Calculated properties

## initially bare Mo(100), then modified (added N: 1.3 per nm²), recoil ejection of Mo from the surface, kick along the outward normal to the Mo atom, which has 9 Mo-Mo and 1 Mo-N bonds to the surface and lies 0.60 Å below the highest atom, 0.79 nm² cell at 0 K
r2SCAN molecular dynamics results
remark: not checked against measurements; r2SCAN probably overstates the slab's magnetism
estimated outward translational energy of the desorbed Mo atom after a recoil of 6.792 eV: 0.17 eV
estimated outward translational energy of the desorbed Mo atom after a recoil of 9.411 eV: 2.84 eV